[HSE06 on r2SCAN+rVV10 geometries] freestanding nanosheet of polar Pmn2_1-phase HfO2 with (101) faces and 6 cation layers, indexed on a 3.4 × 5.1 × 3.8 Å cell, 1×2 cell, with 1 × (O²⁻ added on the positive face and O²⁻ taken off on the negative face) per 52 Å² cell (remark: not checked against measurements; it may have no barrier to the lower form; only metastable; the k-mesh can miss a band edge): electron affinity of the P+ face measured from the bulk EC = 3.94 eV, depth of the bulk conduction band minimum below the vacuum level of the negative polar face = 3.30 eV